Calculated properties

- Ga2SeTe2 in Imm2, uniaxially strained by +2.25% along [100], zero transverse strain: TASK direction-averaged hole mass mh (harmonic mean) 0.990 m_0
- Ba2SrPbS4 in P2/m: r2SCAN meta-GGA (remark: doubtful) direction-averaged hole mass mh (harmonic mean) 0.624 m_0
- ScBi3Sb2S9 in P3m1: r2SCAN+D3(BJ) direction-averaged hole mass mh (harmonic mean) 1.342 m_0
- N in C2/c, under 2 GPa: BEEF-vdW (remark: doubtful) direction-averaged hole mass mh (harmonic mean) 4.191 m_0